DFT results

- single Ir atom on free-standing graphene with a C monovacancy: RPBE on r2SCAN+rVV10 geometries (remark: the same calculation in r2SCAN+rVV10 missed its lab check) depth of the deepest binding site below the free-atom energy (positive if bound) 8.46 eV, energy at the penetration transition state, referenced to the free atom -4.82 eV, energy change from an adatom on the pristine sheet to the most stable site -7.81 eV, energy at the through-sheet saddle point with respect to an adatom on the defect-free sheet -4.17 eV
- low-density a-InGaZnO4 (ρ = 5.53 g/cm³), In atom (neighbours O at 2.08, 2.12, 2.13, 2.15 and 2.25 Å; nearest metal Zn at 2.95 Å; 6.61 Å from the defect) at an O vacancy holding one H (charge 0; as H on metal; the missing O was bonded to 1 In, 1 Ga and 1 Zn; nearest metals Zn at 1.8 Å, In at 2.4 Å, Ga at 2.8 Å, In at 3.2 Å and Zn at 3.4 Å): HSE06 on r2SCAN geometries (remark: a learned potential made the glass; it may ionize in a larger cell; this form is never the stable one in HSE06) s-orbital spin population in the atom's PAW sphere 0.001 electrons, np↑ − np↓ within the atomic PAW sphere 0.000 electrons, nd↑ − nd↓ in the atom's PAW sphere 0.000 electrons
- alpha-quartz SiO2 (space group P3221), C on Si's site next to interstitial H, charge -1: r²SCAN (remark: such values missed their lab check) initial-state ΔEB(O 1s), defective minus perfect crystal, for a single atom 3.3 Å from the defect centre (lower signed value of 2 site types there) -1.29 eV, initial-state O 1s core-level binding energy shift relative to the pristine crystal for an atom 3.3 Å from the defect center (higher value of 2 inequivalent site types at that distance) -0.79 eV, initial-state O 1s core-level shift ΔEB with respect to the perfect crystal for the atom at 3.4 Å from the defect centre -0.63 eV, initial-state O 1s core-level shift ΔEB with respect to the perfect crystal for the atom at 3.5 Å from the defect centre -0.54 eV, initial-state O 1s core-level shift ΔEB with respect to the perfect crystal for the atom at 3.6 Å from the defect centre -0.77 eV, initial-state O 1s core-level shift ΔEB with respect to the perfect crystal for the atom at 3.8 Å from the defect centre -0.70 eV
- tetragonal (P42/nmc) Hf0.5Zr0.5O2 with Al on 3.12% of the cation sites and F on 1.56% of the anion sites, stress-free, one quasi-random Zr16Hf15AlO63F cell: r2SCAN+rVV10 cell volume per cation 33.23 Å³
- Pca2_1 ZrO2 (011) slab in vacuum (8 cation layers), polarization along c, HCl adsorbed on both sides, 3 per side per 38 Å² surface cell: PBEsol on r2SCAN+rVV10 geometries (remark: not checked against measurements; includes the effect of the field from its faces' net charge; it may have no barrier to the lower form; only metastable) surface excess energy per unit area relative to the parent crystal and gaseous HCl at 0 K, averaged over both sides -0.060 J/m^2, relative energy ΔE taking the bulk m-phase (P21/c) and isolated HCl at 0 K as zero 34.6 meV per cation
- SiH3 adlayer on the Si-terminated C54 TiSi2(111) surface, supercell area of 1.36 nm²: optB88-vdW//rev-vdW-DF2 (remark: not checked against measurements; the surface itself rearranges; at best metastable in rev-vdW-DF2) E_f per adsorbate at 8.8 nm⁻² (average, referenced to SiH4(g) and H2(g)) -0.23 eV
- gas-phase reaction Fe(CO)4(N2) → Fe(CO)3(N2) + CO: a collision-limit estimate on PBE0-D3(BJ) (remark: not checked against measurements; a ground state's spin is unsure) log10 of an upper bound on the high-pressure rate constant in s⁻¹ at 200 °C 6.1, log10 of an upper bound on the high-pressure rate constant in s⁻¹ at 300 °C 8.5, log10 of an upper bound on the high-pressure rate constant in s⁻¹ at 400 °C 10.1
- H-transfer step from adsorbed CH2C(C)CC(CH)CH2 to the Ru(10-15) surface, CH2C(C)CC(CH)CH2* → CH2C(C)CC(CH)CH* + H*: harmonic transition-state theory on rev-vdW-DF2 (remark: this method missed its lab check on barriers) log10 k_fwd (s⁻¹) at 200 °C 4.1, log10 k_fwd (s⁻¹) at 300 °C 5.6, log10 k_fwd (s⁻¹) at 400 °C 6.8, log10(k_rev/s⁻¹) at 300 °C, per site at unit coverages 7.8